Simulation summary

compound; symmetry; system; method; remark; result; experimental value
AuCuSn8; C222; (010) surface, 11.8 Å film; PBE; doubtful; density of states within about 0.2 eV of the Fermi level 0.527 states/eV per atom; -
Co3Pd; Pmm2; -; PBE; -; "density of states within about 0.4 eV of the Fermi level 0.875 states/eV per atom; spin polarisation near the Fermi level -62.85 %; largest spin moment on one atom 1.760 μB"; -
Mo; Im-3m, cubic; (110) surface, 19.9 Å slab; r²SCAN+D3(BJ)-ATM; -; surface energy 3.3 J/m²; Mo (bcc, Im-3m): mean surface energy = 2.2 J/m²
LaRu2As2; I4/mmm; -; PET-OMAD-S (machine-learned potential); -; volume 18 Å³ per atom; -
palladium boride Pd3B; Pnma, orthorhombic; -; PET-MAD-S 1.6 (machine-learned potential); -; energy of formation -0.3 eV per atom; -
Al3As2Sb; I-4m2, tetragonal; neutral Al_As defect, 30 atoms per supercell; PBEsol; -; "mean outward shift of the defect site's first shell of neighbours 0.078 Å; largest shift of a host atom 0.190 Å"; -
Ca2NH; P-3m1; (10-10) surface, 6.0 Å film; PBEsol; -; "distance between the film's outermost nuclei 4.444 Å; shortest distance between two atoms 2.398 Å"; -
normal spinel SnMg2O4; -; -; MACE-MPA-0 (machine-learned potential); -; "shear modulus (Hill average) 67.77 GPa; Young's modulus (Hill average) 176.4 GPa; elastic constant C11 204.3 GPa; elastic constant C12 119.6 GPa; elastic constant C44 92.94 GPa; Poisson's ratio (Hill average) 0.301"; -
niobium tungsten molybdenum sulfide NbWMo2S8; P3m1, trigonal; neutral v_S defect (site 5 of 8), 36-atom simulation cell, with respect to the elemental phases; PET-MAD-S 1.6 (machine-learned potential); doubtful: it includes the strain energy of another functional's geometry; defect formation energy 2.8 eV; -
3C-SiC; F-43m; (110) surface, 12.4 Å film, hydrogen-capped; r2SCAN; -; electron affinity 3.1 eV; -
ilmenite-type MgGeO3; R-3; (0001) surface, 18.3 Å film; MACE-MPA-0 (machine-learned potential); -; surface energy 1.0 J/m²; -
zirconium tin sulfide ZrSnS4; P2/m, monoclinic; free-standing 2D crystal, 2 monolayers; HSE03; -; electron affinity 6.2 eV; -
SnGeSeTe; R3m, rhombohedral; (11-20) surface, 8.5 Å slab; PBE; -; "mean distance to the nearest neighbour 2.716 Å; distance between the film's outermost nuclei 6.539 Å; shortest distance between two atoms 2.633 Å"; -
MgPbSeTe; R3m, rhombohedral; neutral v_Se defect, 28-atom simulation cell, with respect to the elemental phases; PBE; -; defect formation energy 2.7 eV; -
TaNb3C2N2; I4/mmm; -; PET-OMAD-S (machine-learned potential); -; "transverse speed of sound in a polycrystal 3.979 km/s; elastic Debye temperature 598.3 K"; -
Ge2STe; Cm, monoclinic; (010) surface, 9.9 Å slab; LDA; doubtful: it includes the strain energy of another functional's geometry; surface energy 0.5 J/m²; -